Simulation summary

Q: What does rev-vdW-DF2 give for the band of the bend of OH bonded to Si (mixed with the Si-O stretch of OH bonded to Si; motion of the slab's own bonds; the higher in wavenumber of 2 such; one mode per cell) at the reacting site before the step O-HfCl3* + O → O-HfOCl2* + Cl (earlier: HfCl4 binds at O-H and loses Cl as HCl) on α-cristobalite SiO2(101) with 4.9 single silanols per nm² (1.6 nm² cell) (remark: not checked against measurements)?
A: The IR intensity per cell with the field normal to the surface is 10 km/mol.

Task: estimate the ωB97X-D3(BJ) result for the reactant complex of the gas-phase ligand exchange Mo((CH3)3CN)2Cl2 + Al(CH3)3 → Mo((CH3)3CN)2(CH3)Cl + Al(CH3)2Cl (singlet spin state).
Answer: aluminum–chlorine distance for the bond that the reaction forms 3.74 angstrom and Al-Cl Mayer bond order (bond formed by the reaction) 0.00

Task: estimate the r²SCAN result for the tetragonal P42/nmc phase of Hf0.5Zr0.5O2 with La (6.25% of cation sites) and Gd (6.25% of cation sites), charge-balanced by vacancies on 3.12% of the O sublattice (0 GPa, Hf14Zr14La2Gd2O62 quasirandom supercell, single configuration) (remark: the same calculation in r2SCAN+rVV10 missed its lab check; the tetragonal cell is distorted, and is tetragonal only on average).
Answer: average clamped static dielectric constant 39.3, smallest principal value of εr^S (static) 24.4, intermediate principal component of the static permittivity tensor (clamped) 44.9 and largest principal static εr at constant strain 48.6

Q: What does r2SCAN ΔSCF on r2SCAN+rVV10 geometries give for an N atom (in C8H23HfN4; bonded to 2 C and Hf; N-C 1.45 Å, N-Hf 2.03 Å) of reacted Hf(NMe2)4 (split into C8H23HfN4 (on C) and H (on C)) on unpassivated diamond (100) 2×1 with symmetric dimers (at a coverage of 0.99/nm²) (remark: not checked against measurements; other products may be lower)?
A: The N 1s BE shift from N attached to 2 C and one Hf in TDMAHf vapor is 0.39 eV, the initial-state component of the N 1s XPS chemical shift with respect to N bonded to 2 C and Hf in gaseous tetrakis(dimethylamido)hafnium is 1.47 eV and the N 1s BE shift, final-state part (ref. N bonded to 2 C and Hf in TDMAH gas) is -1.08 eV.

Task: estimate the DD-r2SCAN result for Pb on Zr's site in monoclinic ZrO2 (space group P21/c) (net spin 1 μB at charge -1 and 0 μB at charge -2) (remark: one charge is never the lowest (negative U); such barriers missed their lab check, and real ones can be far lower).
Answer: electron capture barrier Eb (classical, CCD, initial charge state q = -1) 0.73 eV and Marcus barrier for electron capture in charge state -1 0.69 eV

Q: What does r2SCAN+rVV10 give for co-substituted orthorhombic HfO2 (space group Pbcn, No. 60) with 6.25% La occupancy of the cation sites and 3.12% H occupancy of the anion sites (0 GPa, Hf30La2O62H2 quasirandom supercell, single configuration)?
A: The V per cation is 36.81 Å³.

Task: estimate the r2SCAN molecular dynamics result for the recoil ejection of Ti from the surface of initially adsorbate-free TiN(100) slab with O added at an areal density of 22.4 nm⁻² (14.77 eV primary knock-on atom Ti, 2.15 Å deeper than the outermost atom, 5 Ti–O bonds to the slab, directed along the normal toward vacuum, 0.71 nm² cell, 0 K, one simulation).
Answer: titanium height increase Δh at 7.18 fs 0.54 angstrom, titanium height increase Δh at 15.03 fs 1.07 angstrom, titanium height increase Δh at 22 fs 1.52 angstrom, titanium height increase Δh at 31.2 fs 2.05 angstrom, titanium height increase Δh at 41.99 fs 2.59 angstrom and titanium height increase Δh at 53.05 fs 3.03 angstrom

Q: What does ωB97X-D3(BJ) give for gaseous RhH(SiCl3)Cp?
A: The total dipole moment is 3.34 D.

Task: estimate the r2SCAN+rVV10 result for the reaction Ca-O + H2 → Ca-H + H-O of one molecule with one Ca-O bond in amorphous phase of CaMgSi2O6 (one 2.47 Å bond picked as representative, attacked Ca with 5 O and leaving O with 1 Si + 2 Mg + 1 Ca at 92°/97°/117° to the bond) (remark: barely checked against measurements; a learned potential made the glass; other bonds change too; probably about 0.2 eV too low, to judge by coupled cluster on molecules; the search is unsure in glasses with a metal).
Answer: Ea (from the molecule's lowest state next to the bond) 2.72 eV

Task: estimate the r2SCAN ΔSCF result for Mg on In's site next to Zn on In's site in bixbyite In2O3 (space group Ia-3) (charge 0, on the In site with 6 O at 2.13 to 2.23 Å, atom: Zn with 5 O at 1.99 to 2.20 Å, part of the defect) (remark: such values missed their lab check, which had only other elements).
Answer: Zn 2p XPS chemical shift vs. Zn on the In site (q = -1) 0.40 eV, Zn 2p BE shift due to initial-state effects, relative to the Zn-on-In defect at q = -1 0.53 eV and core-hole screening contribution to the Zn 2p binding-energy shift with respect to substitutional Zn_In with charge -1 -0.13 eV

Task: estimate the r²SCAN result for an O atom (neighbours Ga at 1.84 Å (which has 4 O), Ga at 1.85 Å (5 O), Zn at 2.09 Å (4 O)) in a-Ga-Zn-O (cation ratio Ga:Zn = 2:1) (undefected host, quenched structure no. 4) (remark: not checked against measurements; a learned potential made the glass).
Answer: initial-state chemical shift of the O 1s binding energy from its mean in the defect-free film -0.27 eV

Q: What does r2SCAN+rVV10 on rev-vdW-DF2 geometries give for an ordered monolayer of the silanetriol C11H24O3Si (O-H* + R-Si(OH)3 → O-Si(OH)2R* + H2O, R = undec-10-enyl) on hexagonal 4H-SiC(0001) with one OH per top-layer Si (remark: not checked against measurements; on the hexagonally stacked one of this polytype's two terraces; the silanes aren't cross-linked; a small difference, which magnifies errors)?
A: The ΔE_rxn per additional molecule for a coverage change from 3.49 to 4.07 nm⁻² (exothermic if negative) is -1.6 eV and the ΔE_rxn per additional molecule for a coverage change from 4.07 to 4.88 nm⁻² (exothermic if negative) is 1.9 eV.